Calculations on vacancy-assisted vanadium migration in N3 Nb4 (I4/mmm, tetragonal) (on Nb's site, paired with a vacancy of Nb) with PBEsol on r2SCAN geometries yield a V magnetic moment at the saddle point of 0 μB.
Calculations on V migration by the interstitial mechanism in Ti2AlN (P63/mmc) with RPBE on r2SCAN geometries yield a μ(V) in the lowest-energy state of 0.85 μB.
With r2SCAN meta-GGA, we obtain for a vanadium-on-Ti substitution in Si3 Ti5 (P63/mcm, hexagonal) (the lowest of the inequivalent sites) an atomic magnetic moment of vanadium of 0 μB, a relaxation volume of -4.4 Å^3, a nearest V–Ti separation of 2.52 Å and a nearest V–Si separation of 2.58 Å.
With optB86b-vdW on r2SCAN geometries, we obtain for vacancy-assisted vanadium migration in C2 Si1 Ti3 (P63/mmc, hexagonal) (on Si's site, paired with a vacancy of Si) a μ(V) in the lowest-energy state of 0 μB.